According to DFT-r2SCAN, orthorhombic sodium nickel plutonium sulfide (NaNiPu₂S₄) [Cmcm] has a resistivity times mean free path along worst axis of 168 ×10⁻¹⁶ Ω m² and a spin polarisation of current of 100 %.